4H-SiC, interstitial Fe, 4H polytype, charge +1, spin 3/2, about C3v symmetry, nucleus: C with 4 Si at 1.86 to 2.01 Å and 1 Fe at 2.09 Å, 2.09 Å from the atom with the most spin, mean of 3 alike / DD-PBE0 on HSE06 geometries / isotropic ¹³C hyperfine coupling constant: 4.68 MHz / dipolar part of the ¹³C hyperfine interaction, (A∥ − A_iso)/2: 1.40 MHz / net unpaired spin inside the atomic Voronoi polyhedron: 0.044 electrons